Calculated properties

We ran PBEsol on HSE06 bands with spin–orbit coupling on GaBP2 (space group P-4m2) (-1.5% biaxial strain in the (001) plane) (remark: doubtful) and found that its directionally averaged electron mobility in the plane of the applied strain at T = 300 K is 940.3 cm2/V·s and its hole mobility μ$_{h}$ normal to the plane of strain at 300 K is 744.4 cm2/V·s.